Calculated properties

Crystal	System	Functional	Remark	Activation energy in the easiest direction minus the bulk's [eV]	Activation energy in the easiest direction minus the bulk's, plus the segregation energy [eV]
Cl diffusion along the coincidence interface of Cu(111) with β-Si3N4(0001)	matched at 9:1 surface cells, rotated by 0°, Si3N4 strained by -0.3% and -0.3%	RPBE	the same calculation in r2SCAN missed its lab check; an idealized interface; may depend on the cell's width	0.24	-1.54